First-principles data

r²SCAN run on amorphous phase of InGaZnO4 (3 K/ps quench), O atom (bonded to 1 In and 2 Ga at 1.83 to 2.14 Å), quenched sample no. 7, free of defects (remark: such values missed their lab check; a learned potential made the glass) finished: C_Q (e²qQ/h) of ¹⁷O = 5.59 MHz, quadrupolar asymmetry parameter ηQ = 0.62